{"compound": "oxygen interstitial at the coincident-site interface joining IrAl(110) to the Ta-terminated WC-type TaN(0001) face", "system": "most stable site, one solute atom per 1.14 nm², matched at 9:16 surface cells, rotated by 5.9°, TaN strained by -0.4% and -4.2%", "method": "r2SCAN", "remark": "an idealized interface, with no sites tried inside the TaN", "shortest O-Al distance from the solute [Å]": 1.73, "shortest O-Ta distance from the solute [Å]": 1.98, "Bader charge of the O solute [e]": -1.47, "Voronoi volume of the O solute [Å³]": 10.2}